DFT results

Formula, Space group, System, Method, Remark, Result
orthorhombic MgSn, Pmmn, -, MACE-MPA-0 (machine-learned potential), -, formation energy -0.1 eV per atom
cubic Ru₂FeSn, Fm3̄m, "(110) slab, film thickness 4.3 Å", PBEsol, -, net magnetic moment 0.7 μB per atom
perovskite potassium zinc fluoride, Pm3̄m, "V_K⁰, 35 atoms/cell", PBE, doubtful, net spin moment of the cell 0.331 μB; largest spin moment on one atom 0.018 μB
monoclinic Ti₃CN₂, C2/m, "V_Ti⁰ (site 1 of 2), 30 atoms/cell", PBEsol, -, density of states within about 0.4 eV of the Fermi level 0.271 states/eV per atom